Cs2Cd2O3 [P21/c] by DFT-r2SCAN -> electron effective mass for density of states calculations 0.23 m_0, conduction-band effective DOS at room temperature 2.7e+18 cm^-3, spacing of the two lowest CBs 3.02 eV, hole effective mass mh* 2.5 m_0, hole density-of-states effective mass 2.7 m_0, hole effective density of states (Nv) at room temperature 1.1e+20 cm^-3
Pb2TeS [R-3m, No. 166] by r2SCAN+rVV10 -> electron effective mass for density of states calculations 0.36 m_0, conduction-band effective DOS at room temperature 5.4e+18 cm^-3, spacing of the two lowest CBs 0.96 eV, hole effective mass mh* 0.16 m_0, hole density-of-states effective mass 0.28 m_0, hole effective density of states (Nv) at room temperature 3.7e+18 cm^-3
C9H14Br4 [P-1, No. 2] by r2SCAN+rVV10 -> electron effective mass for density of states calculations 9.6 m_0, conduction-band effective DOS at room temperature 7.5e+20 cm^-3, spacing of the two lowest CBs 0.01 eV, hole effective mass mh* 9.5 m_0, hole density-of-states effective mass 6.8 m_0, hole effective density of states (Nv) at room temperature 4.4e+20 cm^-3
LaAu3(CN)6·3H2O [P63/mcm] by r2SCAN+rVV10 -> electron effective mass for density of states calculations 0.58 m_0, conduction-band effective DOS at room temperature 1.1e+19 cm^-3, spacing of the two lowest CBs 0.00 eV, hole effective mass mh* 1.1 m_0, hole density-of-states effective mass 2.6 m_0, hole effective density of states (Nv) at room temperature 1.1e+20 cm^-3
BaCr2S4 [Pmmn] by DFT-r2SCAN -> electron effective mass for density of states calculations 5.3 m_0, conduction-band effective DOS at room temperature 3e+20 cm^-3, energy offset of the next same-spin conduction band 0.00 eV, hole effective mass mh* 7.9 m_0, hole density-of-states effective mass 12 m_0, hole effective density of states (Nv) at room temperature 1.1e+21 cm^-3
ZnSbF5 [P21/c] by DFT-r2SCAN -> electron effective mass for density of states calculations 0.83 m_0, conduction-band effective DOS at room temperature 1.9e+19 cm^-3, spacing of the two lowest CBs 0.72 eV, hole effective mass mh* 3.1 m_0, hole density-of-states effective mass 4.0 m_0, hole effective density of states (Nv) at room temperature 2e+20 cm^-3
Cu2HfSe2S [C2/m, No. 12] by DFT-r2SCAN -> electron effective mass for density of states calculations 1.2 m_0, conduction-band effective DOS at room temperature 3.2e+19 cm^-3, spacing of the two lowest CBs 0.49 eV, hole effective mass mh* 0.95 m_0, hole density-of-states effective mass 2.1 m_0, hole effective density of states (Nv) at room temperature 7.5e+19 cm^-3
C6H20N2S6 [P2/c, No. 13] by r2SCAN+rVV10 -> electron effective mass for density of states calculations 2.6 m_0, conduction-band effective DOS at room temperature 1e+20 cm^-3, spacing of the two lowest CBs 0.00 eV, hole effective mass mh* 2.7 m_0, hole density-of-states effective mass 2.4 m_0, hole effective density of states (Nv) at room temperature 9.2e+19 cm^-3